Simulation summary

| formula | space group | system | method | remark | result | experiment |
|---|---|---|---|---|---|---|
| Cd3HgS4 | R3m, No. 160 | - | MN15 | doubtful: the result may have an error that comes from the set-up or the analysis | strong optical absorption onset E_onset at 10 μm⁻¹ 3.078 eV | - |
| ZrSe3 | P21/m, No. 11 | +2% biaxial strain parallel to (001) | r2SCAN-L | - | strong optical absorption onset E_onset at 10 μm⁻¹ 1.722 eV; reflectance (589 nm) 31.79 %; refractive index n (λ = 589 nm) 3.496; optical constant k at λ = 589 nm 0.536; refractive index n (λ = 193 nm) 1.124; optical constant k at λ = 193 nm 1.996 | - |
| SrO | P63/mmc, No. 194 | -2% biaxial strain parallel to (11-20) | DD-r2SCANH | - | strong optical absorption onset E_onset at 10 μm⁻¹ 5.964 eV; reflectance (589 nm) 8.464 %; refractive index n (λ = 589 nm) 1.821; optical constant k at λ = 589 nm 0.000; refractive index n (λ = 193 nm) 2.142; optical constant k at λ = 193 nm 0.216 | unstrained SrO (Fm-3m): refractive index = 1.87 (at 589.3 nm, 293 K) |
| AgInS2O8 | C2/m, No. 12 | - | r2SCAN0 | - | strong optical absorption onset E_onset at 10 μm⁻¹ 8.398 eV; reflectance (589 nm) 5.171 %; refractive index n (λ = 589 nm) 1.589; optical constant k at λ = 589 nm 0.000; refractive index n (λ = 193 nm) 1.788; optical constant k at λ = 193 nm 0.086 | - |
| PbBF5 | Pmn21 | - | MGGAC | - | strong optical absorption onset E_onset at 10 μm⁻¹ 6.108 eV; reflectance (589 nm) 5.871 %; refractive index n (λ = 589 nm) 1.640; optical constant k at λ = 589 nm 0.000; refractive index n (λ = 193 nm) 2.124; optical constant k at λ = 193 nm 1.045 | - |
| NaAgC2N2 | R-3m, No. 166 | - | TASK | - | strong optical absorption onset E_onset at 10 μm⁻¹ 3.797 eV; reflectance (589 nm) 7.460 %; refractive index n (λ = 589 nm) 1.752; optical constant k at λ = 589 nm 0.000; refractive index n (λ = 193 nm) 1.952; optical constant k at λ = 193 nm 0.582 | - |
| InAl5SbAs5 | P3m1 | at 1 GPa | PBEsol | - | strong optical absorption onset E_onset at 10 μm⁻¹ 2.449 eV; reflectance (589 nm) 35.90 %; refractive index n (λ = 589 nm) 3.975; optical constant k at λ = 589 nm 0.232; refractive index n (λ = 193 nm) 1.071; optical constant k at λ = 193 nm 2.527 | - |
| α-quartz SiO2 | - | shear strain of +3.6% between the [11-20] and [0001] directions | r2SCAN | - | strong optical absorption onset E_onset at 10 μm⁻¹ 8.422 eV; reflectance (589 nm) 4.539 %; refractive index n (λ = 589 nm) 1.542; optical constant k at λ = 589 nm 0.000; refractive index n (λ = 193 nm) 1.670; optical constant k at λ = 193 nm 0.000 | unstrained SiO2 (quartz, P3121): refractive index = 1.553 (at 589.3 nm, 293 K) |
| K2SnSeTe | P21/m, No. 11 | - | MS2 | doubtful | strong optical absorption onset E_onset at 10 μm⁻¹ 1.443 eV; reflectance (589 nm) 18.80 % | - |
| Sr4GeSeI2 | P2/m, No. 10 | - | r2SCAN | - | strong optical absorption onset E_onset at 10 μm⁻¹ 1.580 eV; reflectance (589 nm) 24.19 %; refractive index n (λ = 589 nm) 2.677; optical constant k at λ = 589 nm 0.778; refractive index n (λ = 193 nm) 2.134; optical constant k at λ = 193 nm 1.236 | - |
| anatase TiO2 | - | uniaxial strain ∥ [100]: -0.5% | MS0 | - | strong optical absorption onset E_onset at 10 μm⁻¹ 3.505 eV; reflectance (589 nm) 19.47 %; refractive index n (λ = 589 nm) 2.579; optical constant k at λ = 589 nm 0.000; refractive index n (λ = 193 nm) 1.935; optical constant k at λ = 193 nm 1.065 | unstrained TiO2 (anatase, I41/amd): refractive index = 2.554 (at 589 nm) |
| Mg3S2Se | P63mc, No. 186 | under 2 GPa pressure | TM | - | strong optical absorption onset E_onset at 10 μm⁻¹ 4.671 eV; reflectance (589 nm) 14.46 %; refractive index n (λ = 589 nm) 2.227; optical constant k at λ = 589 nm 0.000; refractive index n (λ = 193 nm) 2.249; optical constant k at λ = 193 nm 1.632 | - |
| CdZnSSe | P63mc, No. 186 | - | PBEsol | - | strong optical absorption onset E_onset at 10 μm⁻¹ 2.735 eV; reflectance (589 nm) 23.32 %; refractive index n (λ = 589 nm) 2.837; optical constant k at λ = 589 nm 0.276; refractive index n (λ = 193 nm) 2.114; optical constant k at λ = 193 nm 1.786 | - |
| Rb2NaCoH6 | P-3m1, No. 164 | - | r2SCAN | - | strong optical absorption onset E_onset at 10 μm⁻¹ 4.309 eV; reflectance (589 nm) 8.331 %; refractive index n (λ = 589 nm) 1.812; optical constant k at λ = 589 nm 0.000; refractive index n (λ = 193 nm) 1.229; optical constant k at λ = 193 nm 0.604 | - |
| CaSnO3 | R-3, No. 148 | - | r2SCAN | - | strong optical absorption onset E_onset at 10 μm⁻¹ 4.718 eV; reflectance (589 nm) 9.974 %; refractive index n (λ = 589 nm) 1.923; optical constant k at λ = 589 nm 0.000; refractive index n (λ = 193 nm) 2.079; optical constant k at λ = 193 nm 0.436 | - |
| ScAl3N4 | P-43m, No. 215 | - | M06-HF | - | strong optical absorption onset E_onset at 10 μm⁻¹ 10.53 eV; reflectance (589 nm) 8.457 %; refractive index n (λ = 589 nm) 1.820; optical constant k at λ = 589 nm 0.000; refractive index n (λ = 193 nm) 1.958; optical constant k at λ = 193 nm 0.000 | - |